{"formula": "tetragonal HfZr2AuN", "sg": "P4/mmm", "xc": "PET-OMat-S (machine-learned potential)", "bulk elastic modulus [GPa]": 164}
{"formula": "monoclinic B4PAs2Sb", "sg": "Cm", "xc": "PET-MAD-S 1.6 (machine-learned potential)", "bulk elastic modulus [GPa]": 134}
{"formula": "trigonal Li2TiF6", "sg": "P-31m", "xc": "SevenNet-0 (machine-learned potential)", "bulk elastic modulus [GPa]": 56}
{"formula": "tetragonal ScPd7Ge2", "sg": "I4/mmm", "xc": "SevenNet-l3i5 (machine-learned potential)", "bulk elastic modulus [GPa]": 131}
{"formula": "orthorhombic Cr2Pd3Pt3", "sg": "Fmmm", "xc": "DFT-PBEsol", "bulk elastic modulus [GPa]": 231}
{"formula": "Al2AsSb", "sg": "I-42d", "xc": "GAM", "bulk elastic modulus [GPa]": 52}
{"formula": "Nb4V2Mo3", "sg": "P-3m1", "xc": "PET-OMat-S (machine-learned potential)", "bulk elastic modulus [GPa]": 193}
{"formula": "LaCo2Ga5", "sg": "Immm", "xc": "DFT-r2SCAN", "bulk elastic modulus [GPa]": 97}
{"formula": "orthorhombic CoNiSnSb", "sg": "Pmma", "xc": "DFT-r2SCAN", "bulk elastic modulus [GPa]": 134}
{"formula": "orthorhombic Sr3Pd6Sn3AsP2", "sg": "Fmm2", "xc": "PET-MAD-S 1.6 (machine-learned potential)", "bulk elastic modulus [GPa]": 76}
{"formula": "monoclinic Ba2As3P3", "sg": "Cm", "xc": "DFT-HSE06", "bulk elastic modulus [GPa]": 41}
{"formula": "orthorhombic Ti2VSi2Ge", "sg": "Cmmm", "xc": "DFT-PBEsol", "bulk elastic modulus [GPa]": 150}